DFT (r2SCAN) gives NaTcO(PO₄) (C2/c) a volume of 12 Å³/atom.

r2SCAN+rVV10 gives Sr₃Ir₂Sb₄ (C2/m) an interband ε2 (3 eV) of 9.5 and an interband ε2 (5 eV) of 7.0.